Simulation summary

bare Ge(100), with buckled dimers (p(2×2)), surface Ge atom (bonded to 3 Ge, and to C of the adsorbate; 0.5 Å below the adsorbate-free surface's top heavy atom) beside intact adsorbed Pt(MeCp)Me3, coverage 0.78 per nm²
functional: r²SCAN on r²SCAN+rVV10 geometries
remark: partly dissociated, with a bond stretched by over 18%; at best metastable, as a reacted form is lower
Bader charge of Ge (ground state): 0.33 e
Bader charge of Ge (with the core hole, counting its charge): 0.03 e